First-principles data

When Sn–O bond scission in Sn(OH)2F-OSn(OH)3, a molecular model of SnO2, via acidic hydrolysis with H3O⁺ in water (3 additional explicit water molecules, 1 M etchant, hydrolysis) is calculated with ωB97M-V/SMD//B3LYP-D4 (remark: this method missed its lab check; the metal has fewer neighbors than in many solids, so may react far more easily than its film; the metal may hold too few waters; ωB97M-V's barriers on metals are below measured ones; forms with a further bridge, which can be much lower, were left out), the gas-phase electronic contribution to the activation free energy at 25 °C is 49.2 kJ/mol, the continuum solvation correction ΔΔG_solv to the free-energy barrier at 25 °C is -3.9 kJ/mol, the ZPE contribution to ΔG‡ at 25 °C is -1.4 kJ/mol, the thermal contribution to the activation enthalpy (excluding zero-point energy) at 25 °C is -2.2 kJ/mol and the contribution of the entropy of activation to ΔG‡ at 25 °C (−TΔS‡) is 3.9 kJ/mol.